DFT results

[transition-state theory on rev-vdW-DF2//r2SCAN+rVV10] W (110), bare, reaction HfI4 → HfI4* (between the inhibitors) at a full inhibitor layer of pyridine (bound by pyridine → C5H4N* + ½ H2; 4.7 per nm²), less one molecule per cell,, supercell area 1.48 nm², p_gas = 10 Pa (remark: not checked against measurements; from a constrained structure, not a true saddle; the inhibitors move aside, over an unknown barrier; the top may be a constrained point on the way into the layer; with estimated vibrations): log10 of the rate constant of the reaction from the adsorbed state in s⁻¹ (250 °C) = 10.6
[ωB97M-V//r2SCAN+rVV10] α-cristobalite SiO2(101) surface with 4.9 Cl atoms per nm², MoOCl4 adsorbed, 1.63 nm² surface unit cell (remark: not checked against measurements): molecular adsorption energy (negative if bound) = -0.54 eV
[optB88-vdW//r2SCAN+rVV10] a-HfO2 with an OH site density of 6.7 sites/nm², tris(cyclopentadienyl)lanthanum adsorbed on a full inhibitor layer of butanethiol (bound by BuSH + OH* → C4H9S* + H2O; 3.3 per nm²), less one molecule per cell,, 1.19 nm² surface unit cell (remark: not checked against measurements; one patch of a glass that a learned potential made): molecular adsorption energy (negative if bound) = -1.68 eV
[r2SCAN+rVV10] Cu (111), bare, (1,3-cyclohexadiene)(methylcyclopentadienyl)iridium adsorbed on a full inhibitor layer of aniline (bound by aniline → C6H6N* + ½ H2; 5.4 per nm²), 1.48 nm² surface unit cell (remark: not checked against measurements): molecular adsorption energy (negative if bound) = -0.51 eV
[transition-state theory on rev-vdW-DF2//r2SCAN+rVV10] amorphous Si3N4, surface groups: 4.3 NH2/nm² + 4.3 NH/nm², reaction N-H* + MoCl5 → N-MoCl4* + HCl at a full inhibitor layer of butyltrihydroxysilane (bound by Si(nBu)(OH)3 + NH2* → SiC4H11O3* + NH3; 3.4 per nm²), supercell area 1.16 nm², p_gas = 10 Pa (remark: not checked against measurements; a higher saddle may lie on the way; from a constrained structure, not a true saddle; its edge-sharing tetrahedra may be unusually reactive; its electronic state is in doubt; one patch of a glass that a learned potential made; the separated products may be too high; the slab has a lower form; with estimated vibrations): log10 of the net rate per site in s⁻¹, ignoring competing reactions (250 °C) = -26.8, log10 of the net rate per site in s⁻¹, ignoring competing reactions (400 °C) = -21.3, log10 of the net rate per site in s⁻¹, ignoring competing reactions (550 °C) = -17.8
[RPBE//r2SCAN+rVV10] pristine (100) surface of TiN, reaction C5H9O2* → C4H9* + CO2 at a full inhibitor layer of pivalic acid (bound by tBuCOOH → C5H9O2* + ½ H2; 3.9 per nm²), 1.78 nm² surface unit cell (remark: r2SCAN+rVV10 missed its lab check on layers' densities and losses; from a constrained structure, not a true saddle; its electronic state is in doubt; the path was followed in a higher electronic state; the saddle may be that of another motion): activation barrier = 2.07 eV
[transition-state theory on r2SCAN+rVV10] Ru (0001), bare, reaction SiH2(NEt2)2 → SiH(NEt2)2* + H* (SiH2(NEt2)2 = bis(diethylamino)silane) at a full inhibitor layer of butanethiol (bound by BuSH → C4H9S* + ½ H2; 5.7 per nm²), supercell area 1.57 nm², p_gas = 10 Pa (remark: not checked against measurements; a surface atom is drawn up, over an unknown barrier; from a constrained structure, not a true saddle; the final products' energy is unknown; the inhibitors move aside, over an unknown barrier; with estimated vibrations): log10 of the net rate per site in s⁻¹, ignoring competing reactions (150 °C) = -67.2, log10 of the net rate per site in s⁻¹, ignoring competing reactions (250 °C) = -55.1, log10 of the net rate per site in s⁻¹, ignoring competing reactions (350 °C) = -46.8
[ωB97M-V//r2SCAN+rVV10] a-Al2O3 with an OH site density of 7.2 sites/nm², reaction O-H* + MoO2(acac)2 → O-MoO2(acac)* + Hacac (MoO2(acac)2 = bis(acetylacetonato)dioxomolybdenum) at a full inhibitor layer of (dimethylamino)trimethylsilane (bound by SiMe3(NMe2) + H* → SiC3H9* + C2H7N; 2.7 per nm²), less one molecule per cell,, 1.11 nm² surface unit cell (remark: not checked against measurements; crowded by its periodic images; one patch of a glass that a learned potential made; the slab has a lower form): activation barrier (from the adsorbed state) = 0.96 eV
[HSE06-D3(BJ)//r2SCAN+rVV10] amorphous MoO3 with 4.1 OH per nm² (a model of molybdenum's native oxide), reaction Ru(tmm)(CO)3 → Ru(tmm)(CO)2* + CO (Ru(tmm)(CO)3 = tricarbonyl(trimethylenemethane)ruthenium) at a full inhibitor layer of (dimethylamino)trimethylsilane (bound by SiMe3(NMe2) + H* → SiC3H9* + C2H7N; 2.7 per nm²), less one molecule per cell,, 1.46 nm² cell (remark: not checked against measurements; from a constrained structure, not a true saddle; one patch of a glass that a learned potential made): shift of the transition-state energy by the inhibitor (inhibited less uninhibited surface, each at its best site) = 0.28 eV
[optB88-vdW//r2SCAN+rVV10] bare (001) face of TiSi2 in the C54 structure (Strukturbericht notation), (cyclopentadienyl)trimethoxohafnium adsorbed, 1.57 nm² surface unit cell (remark: not checked against measurements; the slab has a lower form): molecular adsorption energy (negative if bound) = -3.40 eV